First-principles data

TaMn$_{2}$Na$_{3}$S$_{6}$ [C2/m]; r2SCAN; ΔH$_{f}$: -1.26 eV/atom